DFT results

[rev-vdW-DF2] the reaction Mo(CH2CHCH2)* → Mo* + CH2CHCH2* on Mo(111): Mo-C separation at the saddle point for the dissociating bond = 2.95 angstrom, magnitude of the imaginary frequency at the transition state in the rigid-slab approximation = 77 cm-1, net Bader charge of the adsorbate at the transition state = -0.76 e, ZPE correction to the forward barrier = -0.04 eV